the reaction HCOOH* → COOH* + H* on Ru(10-15) precovered with 8.9 O per nm², 1.35 nm² cell by harmonic transition-state theory on rev-vdW-DF2 (remark: this method missed its lab check on clean surfaces' barriers; the layer rearranges into a higher form than its reference, and a lower one may exist; the search may have missed a lower arrangement of the layer) → log10 kf(200 °C) in s⁻¹ 3.1, log10 kf(300 °C) in s⁻¹ 4.7, log10 kf(400 °C) in s⁻¹ 5.9, common logarithm of the rate constant of the back reaction in s⁻¹ per site, at 300 °C and unit coverages 7.3
Si2H6 adsorbate on the NiSi(111) slab with mixed Ni–Si termination and a pre-existing adlayer of 8.6 CO units per nm², periodic surface cell of 1.16 square nanometres by RPBE//rev-vdW-DF2 (remark: the same calculation in rev-vdW-DF2 missed its lab check on clean surfaces; the surface itself rearranges; an adsorbed state may be short-lived; it binds differently on the clean surface) → change in E_ads with respect to the pristine surface (positive = less strongly bound) -0.06 eV
the gas-phase dissociative ionization e⁻ + ScCl2(NiPr2) → ScCl2 + NiPr2⁺ (rearranged) + 2 e⁻ by B2GP-PLYP-D3(BJ)//ωB97X-D3(BJ) (remark: not checked against measurements) → 0 K thermochemical threshold energy 8.87 eV
pristine Al(111), band of the rock of CH3 bonded to Si (the lower in wavenumber of 2 such; 3 modes per cell) at the reacting site after the step SiMe3* → SiMe2* + Me* (earlier: SiMe3(NMe2) dissociates at its bond to NMe2), slab model with a cell area of 1.1 nm² by r2SCAN+rVV10 (remark: such values missed their lab check in r2SCAN+rVV10; the product may have lower forms) → ν̃_harm of the band's lowest-wavenumber component 709 1/cm, harmonic wave number of the uppermost mode in the band 759 1/cm
Ti(CH3)2Cp2 adsorbed on Si-terminated C54-TiSi2(111) precovered with 5.5 I per nm², periodic surface cell of 1.82 square nanometres by rev-vdW-DF2 (remark: the surface itself rearranges) → maximum Ti–C bond distance in the adsorbate 2.44 Å, largest C-C bond length inside the adsorbate 1.43 Å
tetragonal molybdenum disilicide (MoSi2) (I4/mmm, No. 139), In_i migration by PBEsol on r2SCAN geometries (remark: not checked against measurements; a lower, disordered structure isn't counted) → barrier to migration parallel to the (001) plane 1.94 eV, upper bound on the migration barrier for three-dimensional diffusion 3.68 eV
antipolar orthorhombic (Pbca) HfO2 doped with 6.25 cat.% Ce, in-plane lattice fixed to the polar phase's (001) plane at +3% biaxial strain, most stable orientation of this phase, one Hf30Ce2O64 special quasirandom structure by r2SCAN+rVV10 (remark: not checked against measurements) → total energy difference with respect to the Pca2_1 ferroelectric film -23.4 meV per formula unit
the reaction Cu(hfac)2* → Cu(CF3C(O)CC(CF3)O)(hfac)* + H* on Al-terminated θ-CuAl2(001) precovered with 2.7 C2H5 per nm², 1.83 nm² cell, hfac: hexafluoroacetylacetonate by harmonic transition-state theory on RPBE//rev-vdW-DF2 (remark: the surface itself rearranges; a lower path, on which other bonds change too, may exist; may be too fast, as any rise to the separated fragments isn't counted; further bonds break past the saddle) → log10 of the probability of reaction per impinging gas molecule at 300 °C, provided the layer does not block it -19.3
bare m-HfO2(-111) surface, surface O atom (bonded to 3 Hf, and to Ti of the adsorbate; 1.1 Å below the adsorbate-free surface's top heavy atom) beside the adsorbed product of the step Ti(OiPr)4 → Ti(OiPr)3* + OiPr*, adsorbed at an areal density of 0.76/nm² by r2SCAN ΔSCF on r2SCAN+rVV10 geometries (remark: its lab check passed, but had no case like this; the product may have lower forms) → BE(O 1s) relative to E_vac of the surface prior to adsorption (single-line experimental calibration) 535.49 eV, XPS chemical shift of O 1s from the substrate component 0.01 eV, initial-state contribution to the substrate-referenced oxygen 1s binding-energy shift -0.03 eV, O 1s core-level shift from the substrate line (final-state part only) 0.04 eV
amorphous In-Zn oxide (In:Zn = 1:1), O atom (neighbours Zn at 1.92 Å (which has 4 O), In at 2.10 Å (5 O), In at 2.11 Å (6 O)), defect-free, quenched sample 5, 1 eV broadening, energy scale calibrated to ZnO's measured peak by r2SCAN with a full core hole (remark: such values missed their lab check; a learned potential made the glass) → oxygen K-edge XAS onset (0.25 Mb cross-section threshold) 531.26 eV, spectral centroid Ec of the oxygen K-edge absorption in the range 528 to 548 eV 538.27 eV, O K-edge NEXAFS peak position (1st of 3) 532.9 eV, E_peak (O K-edge XAS, 2nd of 3 peaks) 537.7 eV, position of the 3rd of 3 oxygen K-edge X-ray absorption peaks 544.8 eV
amorphous oxide of Ga and Zn in the atomic ratio 5:1, O atom (neighbours Ga at 1.93 Å (which has 4 O), Ga at 1.95 Å (5 O), Ga at 1.95 Å (3 O), Zn at 2.37 Å (6 O); 2.67 Å from the defect) at an O vacancy (charge 0; the missing O was bonded to 3 Ga; nearest metals Ga at 1.5 Å, Ga at 1.6 Å, Ga at 2.8 Å, Ga at 3.1 Å and Ga at 3.7 Å) by r2SCAN with a full core hole (remark: such values missed their lab check; a learned potential made the glass) → O K-edge XANES onset shift (same atom, with defect minus without) 0.19 eV, shift of the intensity-weighted mean energy of the O K-edge absorption vs. the same atom with the defect absent -0.11 eV
[Mg(H3SiO4)(OH)(H2O)4] species in an aqueous medium, octahedral, singlet, ligand bound by 1 O, protonated at O ×3; ligand, in any protonation state: silicate by ωB97M-V/SMD//B3LYP-D4 with no outer waters → Mg partial atomic charge (IAO) 1.65 e, IAO-derived net charge of bound H3SiO4 -1.01 e, hydroxo ligand charge q(OH) from IAO population analysis -0.73 e, average net charge per water ligand from IAO population analysis 0.02 e, maximum hydrogen IAO charge 0.430 e
reactant complex (RC) of the protolysis PtCl2(CO)2(g) + CH3SH(g) → Pt(CH3S)Cl(CO)2(g) + HCl(g), singlet state by PBE0-D3(BJ)//ωB97X-D3(BJ) (remark: not checked against measurements) → 298 K enthalpy referenced to the isolated reactants -23.9 kJ/mol
originally bare rutile-type SnO2(110) slab with 0.8 O nm⁻² removed and 2 F added in place of each, in-plane supercell area: 1.29 nm2 by r2SCAN+rVV10 (remark: sensitive to the slab's thickness) → number of back bonds broken in the simulation cell 0
amorphous InGaZnO4, In atom (neighbours O at 2.04, 2.13, 2.13, 2.16, 2.28 and 2.65 Å; nearest metal Ga at 2.93 Å; 6.49 Å from the defect) at an O vacancy holding one H (charge 0; as H on metal; the missing O was bonded to 3 In and 1 Zn; nearest metals Zn at 1.8 Å, In at 2.2 Å, In at 2.4 Å, In at 2.6 Å and Zn at 3.0 Å) by r²SCAN (remark: not checked against measurements; a learned potential made the glass; it may ionize in a larger cell; this method's Ga and In couplings were 30 to 70% too small in two measured radicals; the isotropic part lacks core polarization; this form is never the stable one in HSE06) → ¹¹⁵In isotropic hyperfine coupling constant 71.7 MHz, principal value of A(¹¹⁵In) with the smallest magnitude 70.4 MHz, ¹¹⁵In hyperfine interaction along the principal axis of second-strongest coupling 70.8 MHz, principal ¹¹⁵In hyperfine coupling constant of greatest magnitude 73.9 MHz
pristine Ir(111), band of the rock of CH3 bonded to N (mixed with the antisymmetric N-C stretch of CH3 bonded to N; the 2nd highest in wavenumber of 3 such; 6 modes per cell) at the reacting site after the step Ti(NMe2)4 → Ti(NMe2)3* + NMe2*, slab model with a cell area of 1.0 nm² by rev-vdW-DF2 (remark: not checked against measurements; the product may have lower forms) → infrared intensity per cell for polarization perpendicular to the surface 0.4 km/mol
the reaction SiH4* → SiH3* + H* on Ru/Si-terminated CsCl-type RuSi(110) precovered with 16.5 Ru per nm², 0.97 nm² cell by harmonic transition-state theory on RPBE//rev-vdW-DF2 (remark: the program warned about an electronic state; no saddle, as the path falls straight to the products; may be too fast, as any rise to the separated fragments isn't counted; a reactant or product has no intact minimum; further bonds break past the saddle) → common logarithm of the rate constant of the back reaction in s⁻¹ per site, at 300 °C and unit coverages 11.3
4H-silicon carbide (P63mc, No. 186), pair made of vanadium incorporated on the Si sublattice and S incorporated on the C sublattice, 4H polytype, charge 0, spin 3/2, on the quasi-cubic site of C and the quasi-cubic site of Si, about Cs symmetry, nucleus: Si with 4 C at 1.82 to 1.91 Å, 3.14 Å from the atom with the most spin, mean of 2 alike by r2SCAN on HSE06 geometries (remark: the isotropic part lacks core polarization) → ²⁹Si isotropic hyperfine coupling constant -28.2 MHz, axial component b of the ²⁹Si hyperfine tensor (A∥ = a + 2b) -0.70 MHz
gas-phase dissociative electron attachment e⁻ + MnEt(CO)5 → Mn(CO)5 + C2H5⁻ by B2GP-PLYP-D3(BJ)//ωB97X-D3(BJ) (remark: not checked against measurements) → 0 K thermochemical threshold energy 1.87 eV
pristine Mo(110), band of the symmetric Si-C stretch of CH3 bonded to Mo and Si (one mode per cell) at the reacting site after the step SiHMe3 → SiMe3* + H*, slab model with a cell area of 1.1 nm² by rev-vdW-DF2 (remark: such values missed their lab check in r2SCAN+rVV10; the product may have lower forms) → harm. freq. 573 1/cm
Ta-site Si in amorphous Ni50Ta50, mean value over the sites sampled by PBEsol on r2SCAN geometries (remark: not checked against measurements; a learned potential made the glass; only 2 sites gave a value; sites were chosen for an easy hop of the host's atom) → energy barrier for hopping into an adjacent Ta vacancy 0.50 eV
substitutional F at the O site in a-InGaZnO with In:Ga:Zn = 5:1:3, parent site O, CN = 3: Zn (1.99 Å), In (2.05 Å), In (2.09 Å) by HSE06 (relaxed in HSE06) (remark: a learned potential made the glass; not checked against measurements; one site in one model) → Fermi level, counted upwards from the conduction band minimum, at which the ion takes two electrons and parts into a neutral O vacancy and a distant ion (charge +1) 0.46 eV
amorphous In-Zn oxide (In:Zn = 1:5), O atom (bonded to 3 Zn; to 4 Zn without the defect; 2.48 Å from the defect) at interstitial H (charge +1; as a hydroxyl; nearest metals Zn at 2.2 Å, Zn at 2.3 Å, Zn at 2.5 Å, Zn at 2.8 Å and Zn at 2.9 Å) by r²SCAN (remark: such values missed their lab check; a learned potential made the glass) → ¹⁷O quadrupolar coupling constant C_Q 4.05 MHz, electric-field-gradient (EFG) asymmetry η 0.67
amorphous multicomponent oxide with In, Ga and Zn cations in a mole ratio of 3:2:1, O atom (bonded to 1 In and 2 Ga; to 2 In and 2 Ga without the defect; 2.32 Å from the defect) at an O vacancy holding two H (charge 0; as two H on metals; the missing O was bonded to 2 In, 1 Ga and 1 Zn; nearest metals Zn at 1.7 Å, Ga at 2.0 Å, In at 2.8 Å, In at 2.8 Å and In at 3.2 Å) by HSE06 on r2SCAN geometries (remark: such values missed their lab check; a learned potential made the glass; includes a lasting rearrangement of the glass) → ¹⁷O quadrupolar coupling constant C_Q 4.11 MHz
OH-terminated α-cristobalite SiO2(101) with 4.9 single Si-OH groups per nm², gain peak (mostly the C-H stretch of CH bonded to two C and Hf; the higher in wavenumber of 2 such) in the infrared difference spectrum (after less before, reacting groups only, field normal to the surface, 20 cm-1 line width) of the step O-H* + HfCp2Cl2 → O-Hf(C5H5)2Cl* + HCl, slab model with a cell area of 1.6 nm² by r2SCAN+rVV10 (remark: such values missed their lab check in r2SCAN+rVV10; the product may have lower forms) → harm. freq. 3255 1/cm
first transition state for Si–O bond cleavage in Si(OH)2F-OSi(OH)3 (SiO2 cluster model) by HF in water, 4 further explicit waters, etchant at 1 mol/L, associative path; at this point: Si-F forms by B3LYP-D4/C-PCM → Si–O distance to the leaving group 1.630 Å, imaginary frequency (absolute value) 188 1/cm, length of the forming Si–F bond 2.238 Å, bond angle between the attacking and departing groups 85 deg
wurtzite zinc oxide (P63mc, No. 186), Pt_Zn, charge state -1, 1 unpaired electron, off-center Pt, free-carrier scattering neglected, defect concentration 1×10²⁰ cm⁻³ by PBEsol (partly with r2SCAN force constants) + T-matrix and Boltzmann transport (remark: the same calculation in r2SCAN missed its lab check on dopants that give free carriers; the defect's scattering is probably a little low; leaves out scattering by the defect's spin or reorientation) → mean phonon relaxation rate due to defect scattering at 1.5 THz 33 ns⁻¹, mean phonon relaxation rate due to defect scattering at 2 THz 100 ns⁻¹, mean phonon relaxation rate due to defect scattering at 3 THz 74 ns⁻¹, mean phonon relaxation rate due to defect scattering at 4 THz 67 ns⁻¹
cubic silver (Ag) (Fm-3m, No. 225), unsupported 1.19-nm-thick nanosheet with (111) faces, made, 5-atomic-layer slab, ordered Cl adsorption on the top side at a coverage of 6.9 × 10¹⁴ atoms/cm², conduction along [10-1] at 300 K by PBEsol on rescaled r2SCAN geometries (remark: not checked against measurements; the adsorbed atoms are so close that they probably repel and overlap) → ballistic conductance per unit width for a Fermi level shift of -0.2 eV 10.5 G₀/nm, ballistic conductance per unit width for a Fermi level shift of -0.1 eV 10.2 G₀/nm, ballistic conductance per unit width for a Fermi level shift of +0.1 eV 9.41 G₀/nm, ballistic conductance per unit width for a Fermi level shift of +0.2 eV 9.30 G₀/nm
cubic rhodium aluminide (RhAl) (Pm-3m, No. 221), Mn in solid solution, chemical potentials bounded by the elemental phases or spontaneous vacancy formation, competing compounds not considered by r²SCAN (remark: this method missed its lab check; this route is in doubt) → equilibrium Ea for Rh-vacancy-assisted diffusion from the ground-state site, Rh-rich 8.20 eV, equilibrium activation energy for diffusion by the Rh vacancy mechanism, relative to its most stable site (Al-rich limit) 3.48 eV
gas-phase protolysis MnCp2 + HI → MnCpI + CpH by ωB97X-D3(BJ) → length of the reacting H–I bond in the second reactant 1.61 Å, Mayer bond order (MBO) of the reactive H–I bond in the second reactant 0.99
Al2O3 (R-3c), cleavage through a sheet of interstitial H in the (01-12) plane, corundum-type structure, 2.05 H per nm² or 1 per 2 primitive cells of the plane, neutral cell, cut between atomic planes 1.35 Å apart, with O outermost on both sides by PBEsol on rescaled r2SCAN geometries (remark: not checked against measurements; may depend on the slab's thickness) → relaxed ΔW_sep per H atom (bulk-to-surface E_seg, negative if embrittling) -1.96 eV, relative change in relaxed work of separation with respect to the pure crystal -17.3 %, relaxed cleavage energy (sum over both faces) 3.04 J m-2
diffusion of the pair of substitutional In and a vacancy on Al sites along the Σ3 (112)[1-10] symmetric tilt grain boundary in L12 Al3Sc by GGA-PBEsol (remark: not checked against measurements) → [1-10] migration barrier 1.11 eV, [11-1] migration barrier 1.06 eV, lowest activation energy for migration along the boundary minus that in the bulk 0.02 eV, migration barrier in the easiest direction minus the bulk's, plus the segregation energy -0.34 eV